| crystal | symmetry | functional | result |
|---|---|---|---|
| tetragonal YNiRuGe<sub>2</sub> | #119 | r2SCAN meta-GGA | field gradient Vzz (Ru) -4.14 ×10²¹ V/m²; field gradient's asymmetry (Ru) 0.00; quadrupole coupling size (Ru) 46.0 MHz; highest NQR line (Ru) 13.8 MHz; field gradient Vzz (Ge) -6.25 ×10²¹ V/m²; field gradient's asymmetry (Ge) 0.64 |
| ZrTi2In | P4/mmm | r2SCAN meta-GGA | field gradient Vzz (Zr) -1.33 ×10²¹ V/m²; field gradient's asymmetry (Zr) 0.00; quadrupole coupling size (Zr) 5.65 MHz; highest NQR line (Zr) 1.70 MHz; field gradient Vzz (Ti) -2.49 ×10²¹ V/m²; field gradient's asymmetry (Ti) 0.37 |